First-principles data

Compound; Space group; Method; Surface energy [J/m²]
(01-11)-oriented Y6PtCu23Zn6 surface; P3m1; PBEsol; 1.61
(001)-oriented LaZr3N5 surface; P2/m; r2SCAN; 0.80
(40-3)-oriented Tl3CdCl5 surface; C2/m; r2SCAN+rVV10; 0.24
(001)-oriented Ga3Te2Se surface; Cm; r2SCAN+rVV10; 0.12